Simulation summary

Compound  System  Method  Remark  d(Ge–Se) between the attacked and leaving atoms [Å]  Distance between the attacked Ge and the N of the molecule [Å]  Distance between the N of the molecule and the transferred H [Å]  Distance d(Se–H) between the leaving and transferred atoms [Å]
amorphous GeSe2 network  reaction Ge-Se + NH3 → Ge-NH2 + H-Se of one molecule with one Ge-Se bond, at one 2.4 Å bond picked for a low product, with the attacked Ge bonded to 4 Se, and the leaving Se to 1 Se and 1 Ge at an angle of 108° to the bond, with the molecule beside it, before it reacts  r2SCAN+rVV10  a learned potential made the glass  2.55  2.18  1.02  3.10